Calculations on monoclinic MnFeSi2 (manganese iron silicide) (space group P21) with OFR2 yield a magnetic moment per atom of 0.7 μ_B/atom.
With r2SCAN, we obtain for Ga5BN5P (space group Cm) (remark: doubtful: the gap is so narrow that the bands may be inverted) an orientationally averaged effective hole mass (harmonic average) of 0.380 m_0.
With PBEsol, we obtain for hexagonal intermetallic Ba5Zn6 (space group P-6m2) (remark: without LO-TO splitting) a highest Γ-point phonon frequency of 182 cm^-1.
Calculations on tetragonal Rb2HgSnSe4 (rubidium mercury tin selenide) (space group I-42m) with LDA yield an orientationally averaged effective hole mass (harmonic average) of 0.565 m_0, a VRH shear modulus G of 14.85 GPa, a Hill-averaged Young's modulus of 37.59 GPa, a C11 of 46.12 GPa and a C12 of 14.75 GPa.
With HISS, we obtain for monoclinic Tl3Bi3Te5Se (space group Cm) a volume of 35 A^3/atom.
Calculations on cubic Cr6GaP (chromium gallium phosphide) (space group Pm-3) with AM05 (remark: doubtful: it includes the strain energy of another functional's geometry) yield an E_f of -0.3 eV atom⁻¹.
With MACE-MPA-0 (machine-learned potential), we obtain for monoclinic RbNaZnO2 (rubidium sodium zinc oxide) (space group C2/c) a volume of 17 A^3/atom.
Calculations on TaSiGe (space group P3112) with mBEEF yield an E_f of -0.3 eV atom⁻¹.
With HSE06+D3, we obtain for CCl3F (space group Pnma) (at 6 GPa) an a of 7.481 Å, a unit-cell parameter b of 8.304 Å, a c-axis length of 5.624 Å, a mass density of 2.611 g/cm³, a mean nearest-neighbour distance of 1.579 Å and a mean radius of the first coordination shell around the chlorine site of 1.731 Å.
With PBEsol+DMFT, we obtain for orthorhombic intermetallic Mn5Zn (space group Cmmm) (on the lattice of Mn5Al) a maximum dynamically screened moment of a d shell in the paramagnetic state of 2.611 μB and a largest instantaneous d-shell moment m_inst of 3.031 μB.
Calculations on ScTiPd6 (space group P4/mmm) (+2% biaxial strain in the (001) plane) with PBEsol yield an energy relative to the unstrained structure of 6.839 meV per atom and a mean biaxial stress (tension positive) of 3.997 GPa.
Calculations on trigonal Ca3STe2 (space group P-3m1) with SevenNet-0 (machine-learned potential) yield an E_f of -1.8 eV atom⁻¹.
Calculations on Cr3Al4 (space group I4/mmm) (-2.4% biaxial strain in the (001) plane) with PBEsol yield a DOS within ~0.2 eV of EF of 0.476 states/eV per atom, a spin polarisation near the Fermi level of -8.14 %, a maximum site-projected spin moment of 1.836 μB, a magnetocrystalline anisotropy energy (positive for an easy axis) of 0.022 meV per atom, a magnetocrystalline anisotropy energy density (positive for an easy axis) of 0.274 MJ/m³ and an orbital magnetic moment of the most magnetic element of 0.001 μB.
Calculations on hexagonal TiRuAs (titanium ruthenium arsenide) (space group P-62m) (on the lattice of TiFeAs) with PBEsol+DMFT yield a maximum dynamically screened moment of a d shell in the paramagnetic state of 0.122 μB, a largest instantaneous d-shell moment m_inst of 1.580 μB and a quasi-particle mass in units of the bare band mass of 1.149.
With vdW-DF-C09, we obtain for LiTaRhTl (space group F-43m) a K0 of 154 GPa.
With HSE06, we obtain for Cd3BeS2Te2 (space group Pm) (-0.75% biaxial strain in the (001) plane) an a of 7.240 Å, a unit-cell parameter b of 4.196 Å, a c-axis length of 7.466 Å, a mass density of 5.185 g/cm³, a mean nearest-neighbour distance of 2.409 Å and a shortest Te–neighbor distance in the first coordination shell of 2.449 Å.